r2SCAN meta-GGA gives a Ga atom (bonded to 4 O; 2.98 Å from the defect) at interstitial H (charge -1; as H on metal; nearest metals Zn at 1.6 Å, Ga at 1.8 Å, Zn at 2.4 Å, Ga at 3.0 Å and Zn at 3.1 Å) in amorphous Ga-Zn-O with Ga:Zn = 1:1 (remark: such values missed their lab check; a learned potential made the glass; usually not the lowest form at this charge) a C_Q (e²qQ/h) of ⁷¹Ga of 13.2 MHz and an EFG asymmetry parameter η of 0.69.